Simulation summary

tetragonal Ta4NiB (310) surface (space group P4/nbm, #125), spin-paired calculation by r²SCAN -> surface energy 3.1 J/m²